Simulation summary

Crystal	Space group	Theory	Incompressibility [GPa]
Cs2 S2	Immm	r²SCAN	13